Simulation summary

Experimentally, Mg3 P2 (Ia-3) has a formation enthalpy of -464.6 kJ/mol (298 K, relative to white phosphorus). Calculations on monoclinic Mg3 P2 in C2/m with SOGGA11 yield a formation energy of -0.90 eV/atom.
With GGA-PBEsol, we obtain for NbCo3Al2 in P4/mmm a formation energy of -0.47 eV/atom.
Calculations on trigonal Ag1 Al1 Mo2 O8 in P-3m1 with r²SCAN yield a formation energy of -2.11 eV/atom.
With HSE, we obtain for trigonal Co2 Fe1 Mn1 Pd8 in P-31m (remark: doubtful: it includes the strain energy of another functional's geometry) a formation energy of -0.31 eV/atom.
With HSE, we obtain for hexagonal Ni3 W1 in P63/mmc (remark: doubtful: it includes the strain energy of another functional's geometry) a formation energy of 0.14 eV/atom.
Calculations on orthorhombic Ag1 Na1 O2 in Cmcm with r²SCAN yield a formation energy of -0.79 eV/atom.
Calculations on tetragonal Sb2 Ta1 Ti5 in P-4m2 with HSE (remark: doubtful: it includes the strain energy of another functional's geometry) yield a formation energy of -0.37 eV/atom.
Calculations on monoclinic Cd4 Hg2 Se1 Te5 in Cm with PET-OMat-S (machine-learned potential) yield a formation energy of -0.37 eV/atom.
With GGA-PBEsol, we obtain for Hf3AlN2 in Immm a formation energy of -0.98 eV/atom.
Calculations on cubic Co1 Cu2 Sn1 in F-43m with AM05 (remark: doubtful: it includes the strain energy of another functional's geometry) yield a formation energy of 0.08 eV/atom.
Calculations on Ti4GeC2Se in P-6m2 with GGA-PBEsol yield a formation energy of -1.02 eV/atom.
Calculations on monoclinic Ge3 Se2 Sn2 Te3 in C2/m with GGA-PBEsol yield a formation energy of -0.20 eV/atom.
Calculations on tetragonal Fe3 Mo1 Ta4 in I4/mmm with MACE-MPA-0 (machine-learned potential) yield a formation energy of -0.16 eV/atom.
As measured, Br2 Sn1 (Pnma) has a formation enthalpy of -63.6 kcal/mol (single crystal, 298 K). With r2SCAN+rVV10, we obtain for trigonal Br2 Sn1 in P-3m1 a formation energy of -0.99 eV/atom.
With RPA@r2SCAN, we obtain for rhombohedral Al1 Au1 Se2 in R-3m a formation energy of -0.67 eV/atom.
With r²SCAN, we obtain for cubic C1 Mg1 Zr3 in Pm-3m a formation energy of -0.44 eV/atom.